First-principles data

Crystal & Case & Method & Mean net Bader charge of Zn [e] & Mean net Bader charge of Cd [e] & Mean net Bader charge of O [e] \\
\hline
planar-constrained hexagonal h-ZnO with 8.33% of the cations replaced by Cd & 0% biaxial strain relative to the wurtzite phase's (0001) plane, one Zn$_{44}$Cd$_4$O$_{48}$ SQS cell & r2SCAN+rVV10 & 1.30 & 1.23 & -1.30 \\